Cu2O2Sr in I4_1/amd, No. 141, N_O defect, 12.5% N-doped by DFT-PBEsol => total spin magnetic moment of the cell 0.971 Bohr magnetons, max. atomic spin moment ms 0.226 Bohr magnetons
CsTe2Ti in C2/c, No. 15, neutral v_Ti defect, 32-atom supercell by DFT-PBEsol => total spin magnetic moment of the cell 4 Bohr magnetons, max. atomic spin moment ms 0.815 Bohr magnetons